{"formula": "V4WFe", "sg": "P4/mmm", "xc": "r2SCAN", "bare intraband plasma frequency ħω_p [eV]": 4.73, "minimum unscreened ħω_p over polarizations [eV]": 3.10, "lowest-energy plasmon [eV]": 12.83, "−Re(ε)/Im(ε) at a wavelength of 633 nm": 0.01, "solar absorptance of an opaque sample [%]": 36, "visible light transmission (VLT) through a 10 nm film [%]": 17}
{"formula": "Al3Ga4Y2", "sg": "Cmce", "xc": "r2SCAN", "bare intraband plasma frequency ħω_p [eV]": 4.16, "minimum unscreened ħω_p over polarizations [eV]": 3.25, "lowest-energy plasmon [eV]": 14.40, "−Re(ε)/Im(ε) at a wavelength of 633 nm": 0.26, "solar absorptance of an opaque sample [%]": 33, "visible light transmission (VLT) through a 10 nm film [%]": 14}
{"formula": "AuBaSn2", "sg": "Cmcm", "xc": "r2SCAN", "bare intraband plasma frequency ħω_p [eV]": 3.97, "minimum unscreened ħω_p over polarizations [eV]": 2.29, "lowest-energy plasmon [eV]": 11.00, "solar absorptance of an opaque sample [%]": 46, "visible light transmission (VLT) through a 10 nm film [%]": 29, "energy width ΔE of the hyperbolic window [eV]": 0.00}
{"formula": "Ga5Rh9Y4", "sg": "R-3m", "xc": "r2SCAN", "bare intraband plasma frequency ħω_p [eV]": 3.17, "minimum unscreened ħω_p over polarizations [eV]": 2.14, "lowest-energy plasmon [eV]": 12.81, "−Re(ε)/Im(ε) at a wavelength of 633 nm": 0.32, "solar absorptance of an opaque sample [%]": 37, "visible light transmission (VLT) through a 10 nm film [%]": 24}
{"formula": "BaCuZn", "sg": "C2/m", "xc": "r2SCAN", "bare intraband plasma frequency ħω_p [eV]": 3.41, "minimum unscreened ħω_p over polarizations [eV]": 2.32, "lowest-energy plasmon [eV]": 9.13, "−Re(ε)/Im(ε) at a wavelength of 633 nm": 0.59, "solar absorptance of an opaque sample [%]": 38, "visible light transmission (VLT) through a 10 nm film [%]": 39}
{"formula": "Al3MgPt4Y2", "sg": "P-4m2", "xc": "r2SCAN", "bare intraband plasma frequency ħω_p [eV]": 4.41, "minimum unscreened ħω_p over polarizations [eV]": 3.68, "lowest-energy plasmon [eV]": 15.30, "−Re(ε)/Im(ε) at a wavelength of 633 nm": 0.54, "solar absorptance of an opaque sample [%]": 37, "visible light transmission (VLT) through a 10 nm film [%]": 38}
{"formula": "Zn2In", "sg": "P63/mmc", "xc": "r2SCAN", "bare intraband plasma frequency ħω_p [eV]": 7.58, "minimum unscreened ħω_p over polarizations [eV]": 7.43, "lowest-energy plasmon [eV]": 11.55, "−Re(ε)/Im(ε) at a wavelength of 633 nm": 1.9, "solar absorptance of an opaque sample [%]": 12, "visible light transmission (VLT) through a 10 nm film [%]": 12}
{"formula": "Hf6IrGa2", "sg": "P-62m", "xc": "r2SCAN", "bare intraband plasma frequency ħω_p [eV]": 3.82, "minimum unscreened ħω_p over polarizations [eV]": 2.36, "lowest-energy plasmon [eV]": 16.38, "solar absorptance of an opaque sample [%]": 45, "visible light transmission (VLT) through a 10 nm film [%]": 26, "energy width ΔE of the hyperbolic window [eV]": 0.00}
{"formula": "Cu6PdPt", "sg": "P4/mmm", "xc": "r2SCAN", "bare intraband plasma frequency ħω_p [eV]": 6.70, "−Re(ε)/Im(ε) at a wavelength of 633 nm": 0.63, "solar absorptance of an opaque sample [%]": 32, "visible light transmission (VLT) through a 10 nm film [%]": 27, "energy width ΔE of the hyperbolic window [eV]": 0.00, "absorptive part ε2 of the interband dielectric function averaged from 800 to 2500 nm": 20}
{"formula": "Hf2NiSn", "sg": "P21/m", "xc": "r2SCAN", "bare intraband plasma frequency ħω_p [eV]": 3.69, "minimum unscreened ħω_p over polarizations [eV]": 2.68, "lowest-energy plasmon [eV]": 16.36, "−Re(ε)/Im(ε) at a wavelength of 633 nm": 0.01, "solar absorptance of an opaque sample [%]": 47, "visible light transmission (VLT) through a 10 nm film [%]": 37}
{"formula": "Ag3Cu2In4", "sg": "C2/m", "xc": "r2SCAN", "bare intraband plasma frequency ħω_p [eV]": 6.47, "minimum unscreened ħω_p over polarizations [eV]": 5.56, "lowest-energy plasmon [eV]": 10.58, "−Re(ε)/Im(ε) at a wavelength of 633 nm": 0.99, "solar absorptance of an opaque sample [%]": 23, "visible light transmission (VLT) through a 10 nm film [%]": 23}
{"formula": "Ni6P4Sc", "sg": "P-6m2", "xc": "r2SCAN", "bare intraband plasma frequency ħω_p [eV]": 3.31, "minimum unscreened ħω_p over polarizations [eV]": 3.00, "lowest-energy plasmon [eV]": 20.33, "solar absorptance of an opaque sample [%]": 47, "visible light transmission (VLT) through a 10 nm film [%]": 33, "energy width ΔE of the hyperbolic window [eV]": 0.00}
{"formula": "Ge6LuMn6", "sg": "P6/mmm", "xc": "r2SCAN", "bare intraband plasma frequency ħω_p [eV]": 2.09, "minimum unscreened ħω_p over polarizations [eV]": 1.37, "lowest-energy plasmon [eV]": 19.24, "solar absorptance of an opaque sample [%]": 47, "visible light transmission (VLT) through a 10 nm film [%]": 24, "energy width ΔE of the hyperbolic window [eV]": 0.00}
{"formula": "CaIn4Rh", "sg": "Cmcm", "xc": "r2SCAN", "bare intraband plasma frequency ħω_p [eV]": 4.75, "minimum unscreened ħω_p over polarizations [eV]": 4.21, "lowest-energy plasmon [eV]": 11.73, "−Re(ε)/Im(ε) at a wavelength of 633 nm": 0.53, "solar absorptance of an opaque sample [%]": 32, "visible light transmission (VLT) through a 10 nm film [%]": 25}
{"formula": "Ir3TaY2", "sg": "P63/mmc", "xc": "r2SCAN", "bare intraband plasma frequency ħω_p [eV]": 3.38, "lowest-energy plasmon [eV]": 14.43, "solar absorptance of an opaque sample [%]": 45, "visible light transmission (VLT) through a 10 nm film [%]": 22, "energy width ΔE of the hyperbolic window [eV]": 0.00, "absorptive part ε2 of the interband dielectric function averaged from 800 to 2500 nm": 31}
{"formula": "CaZrSb2", "sg": "R-3m", "xc": "r2SCAN+rVV10", "bare intraband plasma frequency ħω_p [eV]": 2.64, "minimum unscreened ħω_p over polarizations [eV]": 2.17, "lowest-energy plasmon [eV]": 15.19, "solar absorptance of an opaque sample [%]": 57, "visible light transmission (VLT) through a 10 nm film [%]": 50, "energy width ΔE of the hyperbolic window [eV]": 0.00}